| crystal | space group | theory | calculated band gap Eg [eV] |
|---|---|---|---|
| NaBSe2 | I-42d, No. 122 | vdW-DF-C09 | 2.80 |